a C dangling bond (backed by three C, a C on a Si site of the top layer) with P in place of the C near the interface of SiO2 on the polar faces of 4H-SiC (model 4) (1.1 Å into the 4H-SiC from interface 1, the Si face, (0001), of 4H-SiC against SiO2) was studied in HISS (remark: one site in one model; shallow levels aren't counted), where its stable charge state q at EF = EV (4H-SiC) equals 1 e and its thermodynamically stable charge state with the Fermi level at the 4H-SiC CBM equals 0.00 e.